Computed values

Substitutional N on the O site neighboring substitutional F on the O site in monoclinic HfO₂ (global-minimum configuration found for each charge state) was studied in DD-r²SCAN (remark: the pair may not be bound; the supercell may bias an open shell's anisotropy; not checked against measurements), where its lowest principal value of the elastic dipole (positive if it expands the crystal) (charge +3, Fermi level at the valence band top) equals -2.8 eV, its middle principal value of the elastic dipole (positive if it expands the crystal) (charge +3, Fermi level at the valence band top) equals 9.6 eV and its highest principal value of the elastic dipole (positive if it expands the crystal) (charge +3, Fermi level at the valence band top) equals 12.5 eV.
Within hybrid DFT (HSE06), substitutional P on the Si site neighboring substitutional N on the C site in 4H-SiC (global-minimum configuration found for each charge state) (remark: not checked against measurements) is found to have a lowest principal value of the elastic dipole (positive if it expands the crystal) (charge 0) of -4.5 eV, a middle principal value of the elastic dipole (positive if it expands the crystal) (charge 0) of -3.7 eV and a highest principal value of the elastic dipole (positive if it expands the crystal) (charge 0) of 9.9 eV.
Within DFT (r2SCAN), an interstitial Ir atom in Si (global-minimum configuration found for each charge state) is found to have a lowest principal value of the elastic dipole (positive if it expands the crystal) (charge -1, Fermi level at the valence band top) of 4.7 eV, a middle principal value of the elastic dipole (positive if it expands the crystal) (charge -1, Fermi level at the valence band top) of 5.0 eV and a highest principal value of the elastic dipole (positive if it expands the crystal) (charge -1, Fermi level at the valence band top) of 5.0 eV.